[r2SCAN] cubic In₂O₃ (Ia-3) doped with 1.9×10²¹ cm⁻³ Mo (6.25% of the In sites), periodic array of neutral dopants, site beside 6 O, at the undoped r2SCAN lattice, site symmetry -3 (remark: not checked against measurements; another form is close in energy, and other methods may prefer it): theoretical shift in band-gap energy when only the dopants' lattice strain is included = 0.016 eV